* β-Si3N4(0001) with 6.0 OH and 6.0 NH per nm², carrying the product of O-H* + Ru(dmpd)2 → O-Ru(dmpd)* + Hdmpd, reaction Ru(dmpd)* + H2 → RuH* + Hdmpd, 1.50 nm² cell: HSE06-D3(BJ)//r²SCAN+rVV10 (remark: not checked against measurements; the precursor's own reaction is doubtful; the slab has a lower form) reaction energy (from the separated reactants to the adsorbed products) -0.21 eV, reaction energy (from the separated reactants to the separated products) 2.34 eV, reaction energy (from the separated reactants to the separated products, with the surface annealed) 1.87 eV, desorption energy of the gaseous product 2.55 eV
* hydroxylated rutile SnO2(110) with terminal and bridging OH at 4.7 and 4.7 per nm² respectively, reaction O-[C3H9Si]* + HfCl4 → O-HfCl3* + [C3H9Si]Cl at a full inhibitor layer of (dimethylamino)trimethylsilane (bound by SiMe3(NMe2) + H* → SiC3H9* + C2H7N; 2.3 per nm²), less one molecule per cell,, 1.29 nm² of surface per supercell: rev-vdW-DF2//r²SCAN+rVV10 (remark: not checked against measurements; sensitive to the slab's thickness) reaction energy (from the separated reactants to the adsorbed products) -0.52 eV, reaction energy (from the separated reactants to the separated products) -0.34 eV
* clean Cu(111), reaction C12H28NSi* → CH2* + C11H26NSi* at a full inhibitor layer of (dimethylamino)dimethyl(octyl)silane (bound by SiMe2(nOct)(NMe2) → SiC12H28N* + ½ H2; 1.3 per nm²), 1.48 nm² of surface per supercell: r²SCAN+rVV10 (remark: this method missed its lab check on layers' densities and losses; counts from a higher form of the layer; the products may lie far above their lowest places) reaction energy (to the adsorbed products) 1.46 eV
* OH-terminated 4H-SiC(0001) (one OH per surface Si atom), reaction Mo(PhEt)2 → Mo(PhEt)* + PhEt (Mo(PhEt)2 = bis(ethylbenzene)molybdenum), 0.98 nm² of surface per supercell: optB88-vdW//r²SCAN+rVV10 (remark: not checked against measurements; on the hexagonally stacked one of this polytype's two terraces) reaction energy (from the separated reactants to the separated products) 1.02 eV
* Ru(0001) surface covered by disordered RuO2 with 3.8 OH/nm² (Ru native-oxide model), reaction Ru(EtCp)2 → Ru(EtCp)* + EtCp* (Ru(EtCp)2 = bis(ethylcyclopentadienyl)ruthenium), 1.57 nm² of surface per supercell: optB88-vdW//r²SCAN+rVV10 (remark: not checked against measurements; its electronic state is in doubt; one patch of a glass that a learned potential made) reaction energy (from the separated reactants to the adsorbed products) 0.21 eV
* amino-functionalized HfO2(001) (monoclinic phase, μ-NH2 coverage 3.8/nm², μ-OH coverage 3.8/nm²), reaction [C6H6N]* + MoO2Cl2 → Cl* + [C6H6N]MoO2Cl at a full inhibitor layer of aniline (bound by aniline + NH2* → C6H6N* + NH3; 3.8 per nm²), less one molecule per cell,, 1.06 nm² of surface per supercell: ωB97M-V//r²SCAN+rVV10 (remark: not checked against measurements; the slab has a lower form) reaction energy (from the separated reactants to the separated products) 0.59 eV
* dried amorphous SiO2, with strained, exposed Si and 1.4 free OH per nm², reaction Ru(tmm)(CO)3 → Ru(tmm)(CO)2* + CO (Ru(tmm)(CO)3 = tricarbonyl(trimethylenemethane)ruthenium) at a full inhibitor layer of butanethiol (bound by BuSH → C4H9S* + H*; 0.7 per nm²), 1.45 nm² cell: optB88-vdW//r²SCAN+rVV10 (remark: not checked against measurements; one patch of a glass that a learned potential made; the slab has a lower form) reaction energy (from the separated reactants to the adsorbed products) 0.62 eV, reaction energy (from the separated reactants to the separated products) 0.90 eV
* a-InGaZnO4 with an OH site density of 6.9 sites/nm², reaction Ru(dmbd)(CO)3 → RuC9H10O3* (in which its C bonds to the surface's O; Ru(dmbd)(CO)3 = tricarbonyl(2,3-dimethylbutadiene)ruthenium), 1.16 nm² of surface per supercell: r²SCAN+rVV10 (remark: not checked against measurements; one patch of a glass that a learned potential made; the slab has a lower form) reaction energy (from the separated reactants to the adsorbed products) -0.63 eV
* clean TiN(100) surface, reaction [C3H5O]* + Ru(tmm)(CO)3 → [C3H5O]Ru(tmm)(CO)2* + CO (Ru(tmm)(CO)3 = tricarbonyl(trimethylenemethane)ruthenium) at a full inhibitor layer of acetone (bound by acetone → C3H5O* + ½ H2; 3.4 per nm²), 1.78 nm² of surface per supercell: r²SCAN+rVV10 (remark: not checked against measurements) reaction energy (from the separated reactants to the separated products) 1.51 eV
* clean W(110), reaction MoCl5 → MoCl5* (between the inhibitors) at a full inhibitor layer of FC6H4NH2 (bound by FC6H4NH2 → C6H5NF* + ½ H2; 2.7 per nm²), 1.48 nm² of surface per supercell: rev-vdW-DF2//r²SCAN+rVV10 (remark: not checked against measurements; its electronic state is in doubt; the inhibitors move aside, over an unknown barrier) reaction energy (from the separated reactants to the adsorbed products) -3.06 eV
* clean Ru(0001), reaction [C4H10O3Si]H* + HfCp(NMe2)3 → [C4H10O3Si]Hf(C5H5)(NMe2)2* + HNMe2 (HfCp(NMe2)3 = (cyclopentadienyl)tris(dimethylamido)hafnium) at a full inhibitor layer of butyltrihydroxysilane (bound by Si(nBu)(OH)3 → SiC4H11O3* + ½ H2; 5.1 per nm²), less one molecule per cell,, 1.57 nm² of surface per supercell: rev-vdW-DF2//r²SCAN+rVV10 (remark: not checked against measurements; a product has no bond to the surface, and might desorb; the reference layer relaxed to a lower form) reaction energy (from the separated reactants to the adsorbed products) 0.40 eV
* AlN(0001), with NH2 on three in four of the top Al atoms and NH3 on the rest, carrying the product of N-H* + Ru(cymene)(chd) → N-Ru(cymene)(chd·H)*, reaction Ru(cymene)(chd·H)* + H2 → RuH(cymene)* + chd·H2, 1.00 nm² of surface per supercell: rev-vdW-DF2//r²SCAN+rVV10 (remark: not checked against measurements; the polar slab has an unscreened field; the precursor's own reaction is doubtful) reaction energy (from the separated reactants to the adsorbed products) -0.82 eV, reaction energy (from the separated reactants to the separated products) -0.04 eV, reaction energy (from the separated reactants to the separated products, with the surface annealed) -0.44 eV, desorption energy of the gaseous product 0.78 eV